First-principles data

When TaTi2C3 [Immm] (applied [001]–[100] shear of +2.25%) is calculated with MACE-MPA-0 (machine-learned potential), the energy relative to the unstrained cell is 4.201 meV/atom and the shear stress is 5.699 GPa.
We ran DFT-PBEsol on ordered AlP0.5Sb0.5 [Ima2] and found that its formation energy is -0.27 eV/atom.
When TaP [P-62m] is calculated with PET-MAD-S 1.6 (machine-learned potential), the elastic constant C44 is 89.91 GPa, the Poisson's ratio (Hill average) is 0.340, the longitudinal speed of sound in a polycrystal is 4.645 km/s, the transverse speed of sound in a polycrystal is 2.289 km/s and the elastic Debye temperature is 292.1 K.
When Sn3ReS6Se2 [P3m1] is calculated with revTPSS (remark: doubtful: it includes the strain energy of another functional's geometry), the formation energy is -0.13 eV/atom.
When GeSi2O6 [C222] ([100] axis strained uniaxially by +0.8%) is calculated with DFT-PBE, the longest distance from Si to its first shell of neighbours is 1.628 Å and the mean transverse strain is -0.279 %.
When InAl2N3 [P3m1] ((0001) plane strained biaxially by -4.5%, remaining dimensions unchanged) is calculated with GW (G₀W₀@PBE), the calculated smallest direct gap is 2.166 eV.
We ran DFT-r2SCAN on KCuVN2 [P-4m2] (-0.5% biaxial strain in the (001) plane) and found that its density of states within about 0.2 eV of the Fermi level is 0.248 states/eV per atom.
We ran MACE-MPA-0 (machine-learned potential) on ordered Sc0.5In0.25Ga0.25N [I4/mmm] and found that its volume is 11.5 Å³/atom.
We ran PET-OMAD-S (machine-learned potential) on HfTi2N3 [P-3m1] (remark: without LO-TO splitting) and found that its highest zone-center phonon frequency is 589 cm-1.
When titanium orthosilicate [P-3m1] is calculated with RPBE, the calculated smallest direct gap is 3.159 eV.
We ran DFT-PBE on ZrWO2 [P-6] (at 4 GPa) and found that its lattice constant a is 4.918 Å, its lattice constant c is 6.812 Å, its density is 10.72 g/cm³, its mean distance to the nearest neighbour is 2.157 Å, its shortest distance from W to its first shell of neighbours is 2.221 Å and its longest distance from W to its first shell of neighbours is 2.267 Å.
We ran PET-MAD-S 1.6 (machine-learned potential) on YScN2 [P3m1] (remark: without LO-TO splitting) and found that its highest zone-center phonon frequency is 611 cm-1.